Simulation summary

According to DFT (r2SCAN), tetragonal Tl₈SeSBr₄ (I4̄) has an enthalpy of formation of -0.71 eV/atom.